[DFT (PBEsol)] tetragonal NiSi₃Sr (space group #107), (100) surface, thickness t = 8.3 Å: surface energy = 1.1 J m⁻²
[DFT (r2SCAN)] rhombohedral Mg₃Rh₄Ti (space group #166), neutral rhodium-on-titanium antisite defect, pure-element reservoirs, 32-atom supercell: formation enthalpy = 3.2 eV
[DFT (r2SCAN)] InGaZnO4 (space group R3m), Co substituting for Ga, 1 in 4: a-axis lattice constant = 3.318 Å, c lattice constant = 25.54 Å, ⟨dNN⟩ (dopant site, 5-fold coordination) = 1.916 Å, volume change per atom = -0.399 %
[DFT (PBEsol)] hexagonal AuLaSi (space group #194): density of states within about 0.4 eV of the Fermi energy = 0.584 states/eV per atom